Simulation summary

Crystal  Symmetry  System  Method  Remark  Result
SiCl4* → SiCl3* + Cl* on NbSi2(10-12), Si-terminated, 6.5 CH3 nm⁻² precoverage  -  supercell area of 1.53 nm²  optB88-vdW//rev-vdW-DF2  the same calculation in rev-vdW-DF2 missed its lab check on clean surfaces' barriers; the barrier may be too high, as the path starts above the reactants' lowest state; the surface itself rearranges; may include a further rebuilding of the surface; the barrier may be too low, as DFT didn't follow the whole path  transition-state energy relative to the gas-phase reactant 0.98 eV
W_2 supported on adsorbate-free hexagonal-phase La2O3(0001)  -  most stable 3D or vertical isomer  r2SCAN+rVV10  -  shortest W-W internuclear distance in the cluster 2.13 angstrom; shortest distance to a surface O atom 2.43 angstrom; net Bader charge of the cluster 0.19 e; total Hirshfeld spin moment of the cluster 0.7 μB; E_adh, frozen free-cluster reference (positive = bound) 1.73 eV
cubic CoSi2  Fm-3m  He interstitial (He_i), lowest-energy site, He coordinated by 8 Si and 6 Co  r²SCAN  rough, from a coarse k-mesh  defect relaxation volume 3.8 Å³
hexagonal Ti5Si3  P6_3/mcm  In dopant on a Ti site (InTi), lowest-energy inequivalent site, rich limits bounded by the elemental phases or spontaneous vacancy formation, competing compounds not considered  r²SCAN  not checked against measurements  solution energy of In under Ti-rich conditions, relative to bulk In 1.90 eV; solution energy of In under Si-rich conditions, relative to bulk In 0.59 eV
clean (0001) surface of β-Si3N4  -  N atom (in C2H6N; bonded to 2 C, and to Si of the surface) of reacted Ti(NMe2)4 (split into C6H18N3Ti (on N and Si) and C2H6N (on Si)), adsorption density 0.67 nm⁻²  PBEsol ΔSCF on r2SCAN+rVV10 geometries  its lab check passed, but had no case like this; the surface is metastable, as it has a lower form; other products may be lower  N 1s BE (vs. E_vac of the adsorbate-free surface, one-point calibration to experiment) 403.99 eV; N 1s chemical shift referenced to the substrate's own N 1s line 1.18 eV
indium zinc oxide (amorphous, 2 In per 1 Zn)  -  O atom (neighbours In at 2.13 Å (which has 6 O), In at 2.13 Å (4 O), In at 2.17 Å (5 O), In at 2.39 Å (6 O); 2.36 Å from the defect) at an O vacancy (charge 0; the missing O was bonded to 3 In; nearest metals In at 1.6 Å, In at 2.0 Å, In at 2.1 Å, Zn at 3.6 Å and Zn at 3.6 Å), 1 eV broadening applied, energy calibrant: measured ZnO peak  LAK with a full core hole on r2SCAN geometries  not checked against measurements; a learned potential made the glass  σ_peak (O K-edge absorption, 1st of 2 peaks) 0.87 Mb; oxygen K-edge photoabsorption cross section at peak 2 of 2 0.74 Mb
Si(100)-(2×1):I with one I per dimer atom  -  etch step (*Si)2(*SiI)SiI + NH3(g) → (*Si)2(*SiI)Si(NH2) + HI(g) (NH3 replacing I), cell area 1.18 nm²  transition-state theory on RPBE//r2SCAN+rVV10  r2SCAN+rVV10 missed its lab check on barriers; a higher saddle may lie on the way; includes the strain of a crowded layer  log10 of the forward rate per vacant site (s⁻¹) from the gas at a reactant partial pressure of 1 Torr and 25 °C -19.1; log10 of the forward rate per vacant site (s⁻¹) from the gas at a reactant partial pressure of 1 Torr and 250 °C -10.2; log10 of the forward rate per vacant site (s⁻¹) from the gas at a reactant partial pressure of 1 Torr and 600 °C -5.4
a-InGaZnO (In:Ga:Zn = 3:2:1)  -  Ga atom (neighbours O at 1.84, 1.84 and 1.95 Å; H at 1.60 Å; nearest metal Zn at 2.83 Å; 1.6 Å from the defect) at an O vacancy holding one H (charge +1; as H on metal; the missing O was bonded to 1 In, 1 Ga and 2 Zn; nearest metals Ga at 1.9 Å, Zn at 2.3 Å, In at 2.5 Å, Zn at 2.6 Å and Ga at 3.2 Å)  r²SCAN  not checked against measurements; a learned potential made the glass; includes a lasting rearrangement of the glass; without the cell's charged background, about 0.2 eV higher per unit of positive charge; with the core hole its sign may differ  initial-state Ga 1s core-level binding energy shift relative to the Ga average in the defect-free film 0.67 eV; Ga 1s binding energy shift in the initial-state approximation, relative to the same atom without the defect 0.33 eV
Cu(100) clean surface  -  reaction NH3 → NH2* + H* (dissociative adsorption), 1.01 nm² supercell  rev-vdW-DF2//r2SCAN+rVV10  r2SCAN+rVV10 missed its lab check on barriers  activation energy from the adsorbed state 1.43 eV; apparent barrier referenced to separated reactants 0.68 eV; ΔE‡_rev 1.00 eV
a-InGaZnO (In:Ga:Zn = 2:1:3)  -  Zn atom (bonded to 3 O and 1 H; to 4 O without the defect; 1.80 Å from the defect) at an O vacancy holding one H (charge -1; as H on metal; the missing O was bonded to 2 In and 1 Ga; nearest metals In at 1.9 Å, Ga at 1.9 Å, In at 2.4 Å, Zn at 2.6 Å and Zn at 3.3 Å)  r²SCAN  such values missed their lab check; a learned potential made the glass; it may ionize in a larger cell; metals trap two of the electrons, and in HSE06 such forms are almost never as stable as charge +1  ⁶⁷Zn NMR quadrupolar coupling parameter C_Q 25.6 MHz; electric-field-gradient (EFG) asymmetry η 0.63
amorphous SiO2 with one OH group per six Si atoms (Si36O75H6 model)  -  reaction Si-O + HBr → Si-Br + H-O of one molecule with one Si-O bond, scission of a representative 1.61 Å bond, with 4 O around the attacked silicon and 2 Si subtending 170° at the leaving oxygen  rev-vdW-DF2 on r2SCAN+rVV10 geometries  not checked against measurements; the glass is a bond-switching model  energy of the pre-reaction complex relative to the gas-phase molecule and the bare glass -0.13 eV
amorphous InGaZnO4 of low density (5.24 g/cm³)  -  In atom (bonded to 5 O; 3.28 Å from the defect) at an O vacancy holding one H (charge -1; as H on metal; the missing O was bonded to 1 In, 1 Ga and 1 Zn; nearest metals Ga at 1.5 Å, Zn at 1.7 Å, In at 2.3 Å, Zn at 3.0 Å and Zn at 3.3 Å)  r²SCAN  not checked against measurements; a learned potential made the glass; it may ionize in a larger cell; metals trap two of the electrons, and in HSE06 such forms are almost never as stable as charge +1; without the cell's charged background, about 0.2 eV higher per unit of positive charge; with the core hole its sign may differ  initial-state In 1s core-level binding energy shift relative to the In average in the defect-free film -0.21 eV; In 1s binding energy shift in the initial-state approximation, relative to the same atom without the defect -0.41 eV
indium gallium oxide (amorphous, 3 In per 1 Ga)  -  O atom (bonded to 2 In and 1 Ga; 3.73 Å from the defect) at two interstitial H from a split H2 (charge 0; as one H on metal and a hydroxyl; the metals nearest to either H are In at 1.9 Å, In at 2.4 Å, Ga at 2.4 Å, In at 2.5 Å and In at 2.9 Å)  LAK on r2SCAN geometries  such values missed their lab check; a learned potential made the glass  ¹⁷O NMR quadrupolar coupling parameter C_Q 4.14 MHz
hydroxylated wurtzite ZnO(0001), with 5.6 bridging OH per nm²  -  reaction O-H* + Zn(acac)2 → O-Zn(acac)* + Hacac (first ligand exchange), 1.08 nm² cell  r2SCAN+rVV10  this method missed its lab check on barriers; the polar slab has an unscreened field  Ea,overall incl. desorption (largest energy increase from any state to a later one) 2.09 eV
amorphous In-Ga-Zn oxide (In:Ga:Zn = 1:1:4)  -  O atom (bonded to 1 In, 1 Ga and 1 Zn; 2.79 Å from the defect) at interstitial H (charge -1; as a hydroxyl; nearest metals Ga at 2.5 Å, Zn at 2.6 Å, Zn at 2.6 Å, Zn at 2.9 Å and Ga at 2.9 Å)  r²SCAN  not checked against measurements; a learned potential made the glass; it may ionize in a larger cell; metals trap two of the electrons, and in HSE06 such forms are almost never as stable as charge +1; without the cell's charged background, about 0.2 eV higher per unit of positive charge; with the core hole its sign may differ  initial-state O 1s core-level binding energy shift relative to the O average in the defect-free film -0.64 eV; O 1s binding energy shift in the initial-state approximation, relative to the same atom without the defect -0.42 eV
m-ZrO2  -  Fe dopant on a Zr site (FeZr), charge state -1, 5 unpaired electrons, free-carrier scattering neglected, defect concentration 1 × 10²⁰ cm⁻³, directionally averaged  HSE06 (partly with r2SCAN force constants) + T-matrix and Boltzmann transport  the same calculation in r2SCAN missed its lab check on dopants that give free carriers; the defect's scattering is probably a little low; leaves out scattering by the defect's spin or reorientation; the host's anharmonic force constants fit less well than usual  LTC at 300 K with the defect modelled solely by changes in interatomic force constants 8.83 W/m·K